DD-PBE0 on HSE06 geometries run on β-Si3N4 (P63/m), Mg on Si's site next to a vacancy of N, charge 0, spin 1/2, on the N site with 3 Si at a mean 1.73 Å, about Cs symmetry, nucleus: N with 3 Si at 1.69 to 1.77 Å, 4.64 Å from the atom with the most spin (remark: this charge is never the stable one) finished: isotropic ¹⁴N hyperfine coupling a = 14.7 MHz, axial ¹⁴N hyperfine coupling b (A∥ = a + 2b) = 2.52 MHz, quadrupole coupling eQVzz/h of ¹⁴N = -2.01 MHz, net spin on the atom (in its Voronoi cell) = 0.048 electrons
r2SCAN run on interstitial H in amorphous Ga-Zn oxide (Ga:Zn = 1:2), charge -1, with H bonded to Zn at 1.68 Å, Zn at 1.70 Å, and 2.45 Å from the nearest O (remark: a learned potential made the glass; this method's wavenumbers just missed their lab check) finished: highest harmonic wavenumber of H = 1402 cm-1, Bader charge of H = -0.43 e
r2SCAN+rVV10 run on 180° domain wall on (010) in polar orthorhombic (Pca21) Zr0.929Ti0.071O2, tetragonal distortion of opposite sign in the two domains, polar layers at the same height, Pbca locally, 1 random configuration, cell size 168 sites finished: mean bond length of Zr (inside a domain) = 2.159 Å, mean bond length of Ti (inside a domain) = 2.085 Å, mean bond length of Zr (at the wall) = 2.158 Å
B2GP-PLYP-D3(BJ)//ωB97X-D3(BJ) run on gaseous Si(SiH3)F, name: fluoro(silyl)silicon (remark: not checked against measurements) finished: vertical electron affinity = 1.09 eV, adiabatic electron affinity = 1.26 eV, anion vertical detachment energy = 1.42 eV